Simulation summary

compound & space group & case & method & net moment [μB per atom] \\
\hline
β-TeVO4 & #14 & - & DFT-r2SCAN & 0.17 \\
orthorhombic HfVO4 & #65 & under uniaxial strain of +0.8% in the [100] direction & DFT-PBE & 0.17 \\